DFT results

Within HSE06 hybrid DFT, tetragonal bismuth phosphate [No. 141] is found to have a mass density of 6.447 g/cm³, an average nearest-neighbor distance of 1.687 Å, a lattice constant a of 7.119 Å, a lattice parameter c of 6.179 Å and a P-site bond length averaged over the 4 nearest neighbours of 1.540 Å. As measured, BiPO4 (P21/m) has a density of 6.323 g/cm³.
Within r2SCAN meta-GGA, trigonal Co₂Mo₃Nb₄ [No. 164] is found to have a mass density of 9.083 g/cm³, an average nearest-neighbor distance of 2.689 Å, a lattice constant a of 4.455 Å, a lattice parameter c of 8.268 Å and a Co-site bond length averaged over the 8 nearest neighbours of 2.723 Å.
hexagonal Ga₂Lu₃Mg₃Ni [No. 189] was studied in r2SCAN meta-GGA, where its mass density equals 7.158 g/cm³, its average nearest-neighbor distance equals 2.792 Å, its lattice constant a equals 7.168 Å, its lattice parameter c equals 4.150 Å and its Mg-site bond length averaged over the 6 nearest neighbours equals 2.815 Å.
Within HSE06+D3, orthorhombic CIN [No. 59] is found to have a mass density of 2.925 g/cm³, an average nearest-neighbor distance of 1.438 Å, a lattice constant a of 4.517 Å, a b-axis length of 6.540 Å, a lattice parameter c of 5.877 Å and a mean first-shell distance at the I site of 2.000 Å.
Within DFT (PBEsol), cubic CaCo₄Mg [No. 216] (-0.75% axial strain in the [001] direction) is found to have a mass density of 6.003 g/cm³, an average nearest-neighbor distance of 2.572 Å, a shortest center-to-vertex distance in the Mg coordination polyhedron of 2.852 Å, a longest Mg bond length in the first coordination shell of 2.999 Å and an average transverse strain of 0.276 %.
Within HSE06 hybrid DFT, BeMgHgSe3 [Cm] is found to have a mass density of 5.499 g/cm³, an average nearest-neighbor distance of 2.361 Å, a lattice constant a of 13.45 Å, a b-axis length of 4.013 Å, a lattice parameter c of 5.838 Å and a β angle of the conventional unit cell of 115.5 °.
Within r2SCAN meta-GGA, tetragonal Pt₃Sb₄Sr₂ [No. 115] is found to have a mass density of 8.889 g/cm³, an average nearest-neighbor distance of 2.827 Å, a lattice constant a of 4.652 Å, a lattice parameter c of 10.77 Å and a Pt-site bond length averaged over the 4 nearest neighbours of 2.642 Å.
Ba2Zn2As2O [I4/mmm] was studied in r2SCAN meta-GGA, where its mass density equals 5.797 g/cm³, its average nearest-neighbor distance equals 2.507 Å, its lattice constant a equals 4.438 Å, its lattice parameter c equals 16.61 Å and its Zn-site bond length averaged over the 2 nearest neighbours equals 2.219 Å.
tetragonal FeMnPd₂ [No. 139] was studied in r2SCAN meta-GGA (remark: not the ground state), where its mass density equals 9.262 g/cm³, its average nearest-neighbor distance equals 2.685 Å, its lattice constant a equals 4.067 Å, its lattice parameter c equals 7.017 Å and its Mn-site bond length averaged over the 12 nearest neighbours equals 2.749 Å.
Within HSE06 hybrid DFT, Al6NAs5 [R3] is found to have a mass density of 3.803 g/cm³, an average nearest-neighbor distance of 2.221 Å, a lattice constant a of 6.644 Å, a lattice parameter c of 18.86 Å and a N-site bond length averaged over the 4 nearest neighbours of 1.982 Å.
Within DFT (PBEsol), orthorhombic Mo₂NiW₃ [No. 38] (8 GPa) is found to have a mass density of 15.32 g/cm³ and an average nearest-neighbor distance of 2.638 Å.
Within r2SCAN meta-GGA, tetragonal C₄CrTa₄ [No. 87] (remark: doubtful: a missing or small moment may come from starting with too little spin, or none) is found to have a mass density of 13.07 g/cm³, an average nearest-neighbor distance of 2.099 Å, a lattice constant a of 6.870 Å, a lattice parameter c of 4.434 Å and a Cr-site bond length averaged over the 4 nearest neighbours of 2.116 Å.